Simulation summary

Task: estimate the HSE06 hybrid DFT result for PtIn2GeO6 (space group #146).
Answer: theoretical band-gap energy 0.00 eV

Task: estimate the evGW0@PBEsol result for B2Cl3I3 (space group #174) (under 1 GPa).
Answer: theoretical band-gap energy 4.77 eV

Task: estimate the HSE06 hybrid DFT result for CuV2O6 (space group P-1) (-1% uniaxial strain along [001]).
Answer: theoretical band-gap energy 3.49 eV

Task: estimate the r2SCANh result for Sn2SeTe (space group Pmn21) (+1.6% uniaxial strain along [100]).
Answer: theoretical band-gap energy 1.02 eV

Task: estimate the HSE06 hybrid DFT result for WS3 (space group P-421m).
Answer: theoretical band-gap energy 0.00 eV

Task: estimate the r2SCAN meta-GGA result for Cs2NaLaBr2Cl4 (space group #123) (P4/mmm-type order, 33% pairs of dissimilar atoms).
Answer: theoretical band-gap energy 3.61 eV

Task: estimate the HLE17 result for HfTiZr2O8 (space group #5).
Answer: theoretical band-gap energy 3.01 eV

Q: What does optB88-vdW give for Cr2Ru3Al (space group #123)?
A: The theoretical band-gap energy is 0.00 eV.

Task: estimate the rev-vdW-DF2 result for Sr2PI (space group R-3m) (on the lattice of Sr2AsI).
Answer: theoretical band-gap energy 1.74 eV

Q: What does r2SCAN+D3(BJ) give for NbPt3S8 (space group #164) (+2.4% equibiaxial strain in (0001))?
A: The theoretical band-gap energy is 0.00 eV.

Q: What does HSE06 hybrid DFT give for TaHf7N4 (space group #156) ((0001) biaxial strain, ε_∥ = +1.6%, ε_⊥ = 0)?
A: The theoretical band-gap energy is 0.00 eV.

Task: estimate the DD-RSH-CAM result for CdI2-type SiS2 (space group P-3m1) (+4.5% shear strain between [0001] and [1-100]).
Answer: theoretical band-gap energy 2.42 eV